DFT results

cubic CrCu3Te4 [#215] was studied in hybrid DFT (HSE06), where its magnetic moment equals 0.15 μB per atom.
Within B3LYP, half-Heusler YPdSb [F-43m] (-1.2% biaxial strain in the (001) plane) is found to have a computed band-gap energy of 0.88 eV.
tetragonal LaRuSn [#129] was studied in PBEsol+SOC (remark: doubtful: it includes the strain energy of another functional's geometry), where its heat of formation equals -0.52 eV atom⁻¹.
Within LAK, tetragonal TiRuZnSn [#119] is found to have a heat of formation of -0.23 eV atom⁻¹.
monoclinic InGaBAlP4 [#6] (-3.6% uniaxial strain along [001]) was studied in hybrid DFT (HSE06), where its lowest zone-centre optic mode frequency (negative when imaginary) equals 68.45 cm-1.
SrMgPCl [P3m1] was studied in hybrid DFT (HSE06), where its computed Eg (direct) equals 3.112 eV.
Within DFT (r2SCAN), monoclinic Mg4TaNbN6 [#5] is found to have a lowest zone-centre optic mode frequency (negative when imaginary) of -41.78 cm-1, an average electronic part of the relative permittivity of 7.830 and a long-wavelength refractive index n∞ averaged over polarisation directions of 2.798.
tetragonal Zr3Ni [#123] was studied in LDA+SOC, where its D(E) averaged from about 0.2 eV below to about 0.2 eV above EF equals 0.763 states/eV per atom and its Fermi velocity averaged over the Fermi surface equals 3.531 10⁵ m/s.
trigonal GaAlBP3 [#156] was studied in PET-MAD-S 1.6 (machine-learned potential), where its elastic constant C44 equals 60.46 GPa, its Poisson's ratio (Hill) equals 0.226, its hardness (Vickers, empirical estimate) equals 9.884 GPa, its polycrystalline longitudinal sound velocity equals 7.621 km s⁻¹, its transverse sound velocity vt of the polycrystalline aggregate equals 4.532 km s⁻¹ and its Debye temperature from elastic constants equals 576.5 K.
tetragonal Co2Pt2IrAl [#99] was studied in hybrid DFT (HSE06), where its transverse sound velocity vt of the polycrystalline aggregate equals 2.436 km s⁻¹ and its Debye temperature from elastic constants equals 337.0 K.
Within DFT (r2SCAN), orthorhombic V2Ni2PtPd [#25] (-1% biaxial strain in the (100) plane) is found to have a lattice parameter a of 2.692 angstrom, a length of lattice vector b of 3.551 angstrom, a length of lattice vector c of 7.920 angstrom, a theoretical density of 11.42 g/cm³, an average nearest-neighbor distance of 2.553 angstrom and a minimum first-shell distance around Pd of 2.577 angstrom.
orthorhombic TiCuB [#63] was studied in N12, where its heat of formation equals -0.69 eV atom⁻¹.